Simulation summary

When a (112̄0) slab of NRhTi₂ [R3̄m] (4.4 Å film) is calculated with HSE, the mean density of states in a window of roughly ±0.2 eV centred on EF is 0.682 states/eV per atom.
When a slab model of the (001) surface of Ag₄Au (about 10 Å thick ({100} on the underlying cubic axes), with Cu for the outermost Ag) is calculated with HSE, the mean density of states in a window of roughly ±0.2 eV centred on EF is 0.221 states/eV per atom.
When a (100) slab of Al₅AuPtSr [Imm2] (10.3 Å film) is calculated with MS0, the mean density of states in a window of roughly ±0.2 eV centred on EF is 0.408 states/eV per atom.
When a (101̄1) slab of Ta₆Zn₇ [R3̄m] (12.8 Å film) is calculated with HISS, the mean density of states in a window of roughly ±0.2 eV centred on EF is 0.448 states/eV per atom.
When a (111) slab of Ni₃Rh [Pm3̄m] (8.2 Å film) is calculated with rVV10 (remark: doubtful), the mean density of states in a window of roughly ±0.2 eV centred on EF is 1.747 states/eV per atom.
We ran r²SCAN+SOC on Au₄GaSc₂Zn [R3̄m] and found that its mean density of states in a window of roughly ±0.2 eV centred on EF is 0.422 states/eV per atom.
When a (010) slab of Nb₇Ta₂ [C2/m] (7.0 Å film) is calculated with GGA-PBEsol, the mean density of states in a window of roughly ±0.2 eV centred on EF is 1.279 states/eV per atom.
When C₂Nb₄SSn [P6̄m2] is calculated with GGA-PBEsol, the mean density of states in a window of roughly ±0.2 eV centred on EF is 0.448 states/eV per atom, the GH is 98.21 GPa, the Young's modulus (Voigt–Reuss–Hill average) is 251.6 GPa, the C11 is 307.1 GPa, the C12 is 108.2 GPa and the C13 is 147.0 GPa.
We ran HSE on a (101̄0) slab of Bi₄Pt₃Te₂ [P31m] (18.3 Å film) and found that its mean density of states in a window of roughly ±0.2 eV centred on EF is 0.361 states/eV per atom.
When Mg₄Sr [I4/m] is calculated with vdW-DF3-opt2, the mean density of states in a window of roughly ±0.2 eV centred on EF is 0.504 states/eV per atom.
We ran r²SCAN on a (112̄0) slab of BaCuGeSr [R3m] (6.5 Å film) and found that its mean density of states in a window of roughly ±0.2 eV centred on EF is 0.555 states/eV per atom.
We ran HSE06+D3(BJ) on a sheet of PdZrMoSe6 [Cm] (1 layer) and found that its mean density of states in a window of roughly ±0.2 eV centred on EF is 0.219 states/eV per atom.
When a (110) slab of PtRu₂Sc₃ [P4/mmm] (9.1 Å film) is calculated with HSEsol, the mean density of states in a window of roughly ±0.2 eV centred on EF is 0.567 states/eV per atom.
We ran r²SCAN+rVV10 on Nb2Fe [I4/mmm] and found that its mean density of states in a window of roughly ±0.2 eV centred on EF is 0.670 states/eV per atom, its mean carrier speed at the Fermi energy is 4.170 10⁵ m/s, its electron spin polarization in an energy window around EF is 28.45 % and its max. atomic spin moment ms is 2.081 Bohr magnetons.
When a (101̄1) slab of La₂Y₃ [R3̄m] (9.3 Å film) is calculated with GGA-PBEsol, the mean density of states in a window of roughly ±0.2 eV centred on EF is 1.791 states/eV per atom.
When a (110) slab of HfRh₅Y₄ [P4/mmm] (7.0 Å film) is calculated with GGA-PBEsol, the mean density of states in a window of roughly ±0.2 eV centred on EF is 0.702 states/eV per atom.
When the (100) surface of RhCo2Pt [I-4m2] (5.5 Å film) is calculated with optB88-vdW, the mean density of states in a window of roughly ±0.2 eV centred on EF is 1.807 states/eV per atom and the max. atomic spin moment ms is 1.916 Bohr magnetons.
When MoTa₆ [R3̄] is calculated with r²SCAN, the mean density of states in a window of roughly ±0.2 eV centred on EF is 1.048 states/eV per atom.
We ran rev-vdW-DF2 on a (112̄0) slab of AuBaMgZn [R3m] (7.0 Å film) (remark: doubtful) and found that its mean density of states in a window of roughly ±0.2 eV centred on EF is 0.577 states/eV per atom.
We ran GGA-PBEsol on the (110) surface of Au5Ag4Zn4 [I4/m] (7.1 Å film) (remark: doubtful) and found that its mean density of states in a window of roughly ±0.2 eV centred on EF is 0.277 states/eV per atom.
When Nb4RhPt3 [P4/mmm] is calculated with rev-vdW-DF2, the mean density of states in a window of roughly ±0.2 eV centred on EF is 0.711 states/eV per atom.
We ran OFR2 on a slab model of the (101̄0) surface of Cu₇Zn₂ (about 12 Å thick) and found that its mean density of states in a window of roughly ±0.2 eV centred on EF is 0.359 states/eV per atom.
When a (110) slab of RhSbZn [F4̄3m] (12.8 Å film) is calculated with GGA-PBEsol, the mean density of states in a window of roughly ±0.2 eV centred on EF is 0.542 states/eV per atom.
We ran HSE on a (101̄0) slab of GeNiPd [P6̄2m] (5.4 Å film) and found that its mean density of states in a window of roughly ±0.2 eV centred on EF is 0.287 states/eV per atom.